hexagonal CrU₃Sb₅ (P6₃/mcm, No. 193) | DFT-r2SCAN | μ_0M_s 0.56 T | degree of spin polarisation at the Fermi energy 70 %
monoclinic NpBa₂F₈ (C2/m, No. 12) | r2SCAN+U | μ_0M_s 0.20 T
hexagonal Co₃Ca₂O₈ (P6₃mc, No. 186) | r2SCAN+U | μ_0M_s 0.23 T
Ca6As2N (P21/c) | r2SCAN+rVV10 | μ_0M_s 0.050 T | degree of spin polarisation at the Fermi energy 99 %
cubic Al₂₀Cr₂Yb (Fd-3m, No. 227) | DFT-r2SCAN | μ_0M_s 0.10 T | degree of spin polarisation at the Fermi energy 9 %
tetragonal AlFe₆Si (P4/mmm, No. 123) | DFT-r2SCAN | μ_0M_s 1.79 T | degree of spin polarisation at the Fermi energy -41 % [expt.: Fe3Al0.5Si0.5 (alloy): saturation moment per atom 1.38 μB (10 K, spontaneous magnetisation, vibrating sample magnetometer)]
tetragonal UPd₂S₄ (I4₁/a, No. 88) | DFT-r2SCAN | μ_0M_s 0.17 T
tetragonal CeCsTe₄ (P4/nbm, No. 125) | r2SCAN+rVV10 | μ_0M_s 0.050 T
trigonal PaKRbCl₆ (P-31c, No. 163) | r2SCAN+rVV10 | μ_0M_s 0.037 T
orthorhombic Co₆Hf₅Sc (Cmmm, No. 65) | DFT-r2SCAN | μ_0M_s 0.31 T | degree of spin polarisation at the Fermi energy 64 %
Sn2VBr6 (P21/c) | r2SCAN+U+rVV10 | μ_0M_s 0.13 T
tetragonal GaNiMg₂Ba (P4/mmm, No. 123) | DFT-r2SCAN | μ_0M_s 0.088 T | degree of spin polarisation at the Fermi energy 5 %
tetragonal Co₄Si (I4/m, No. 87) | DFT-r2SCAN | μ_0M_s 1.37 T | degree of spin polarisation at the Fermi energy -50 %
Na2PuTiSe4 (P2/m) | DFT-r2SCAN | μ_0M_s 0.37 T | degree of spin polarisation at the Fermi energy 100 %
Zr3Mn2Ag (P4/mmm) | DFT-r2SCAN | μ_0M_s 0.49 T | degree of spin polarisation at the Fermi energy 3 %
Rb3GdSi2O7 (P63/mmc) | DFT-r2SCAN | μ_0M_s 0.38 T
BaMgIn (Imm2) | DFT-r2SCAN | μ_0M_s 0.023 T | degree of spin polarisation at the Fermi energy 55 %
cubic UYF₆ (Fm-3m, No. 225) | r2SCAN+U | μ_0M_s 0.19 T
monoclinic Zn₃HgRb₂F₁₂ (P2₁/m, No. 11) | DFT-r2SCAN | μ_0M_s 0.086 T | degree of spin polarisation at the Fermi energy -94 %
tetragonal CrCs₂I₄ (I4/mmm, No. 139) | r2SCAN+U+rVV10 | μ_0M_s 0.15 T | degree of spin polarisation at the Fermi energy 100 %
trigonal Cr₂Li₁₄N₈H (P-3, No. 147) | DFT-r2SCAN | μ_0M_s 0.049 T | degree of spin polarisation at the Fermi energy 100 %
B2 RuTa | DFT-r2SCAN | μ_0M_s 0.20 T | degree of spin polarisation at the Fermi energy 59 %
monoclinic Zn₃Mn₂V₄C₃ (C2/c, No. 15) | DFT-r2SCAN | μ_0M_s 0.41 T | degree of spin polarisation at the Fermi energy -11 %
2H-Ni₇Ce₂ | DFT-r2SCAN | μ_0M_s 0.038 T | degree of spin polarisation at the Fermi energy -46 % [expt.: saturation moment per atom 0.0289 μB (probably not fully saturated)]